{"formula": "tetragonal Mn2Pt6Zn", "sg": "P4_2/mnm, tetragonal", "xc": "r²SCAN", "Fermi-level DOS including spin-orbit effects [per eV per atom]": 0.53, "SOC-corrected cohesive energy [eV per atom]": 4.81}
{"formula": "trigonal Cl6Os", "sg": "P-31m, trigonal", "xc": "r²SCAN+rVV10", "Fermi-level DOS including spin-orbit effects [per eV per atom]": 0.48, "SOC-corrected cohesive energy [eV per atom]": 2.86}